DFT results

BiHgCsF6 [P3, no. 143]; GW (G₀W₀@HSE06); calculated direct gap Eg,dir 6.025 eV